Simulation summary

According to HSE06, a pair made of Ga on the Al site and S on the N site (Ga_Al–S_N) in AlN (aluminium nitride) (charge 0, spin 1/2, about Cs symmetry, nucleus: N with 4 Al at 1.86 to 1.90 Å, 3.21 Å from the atom with the most spin) has an atomic p spin population ρ_p (PAW sphere) of 0.020 electrons.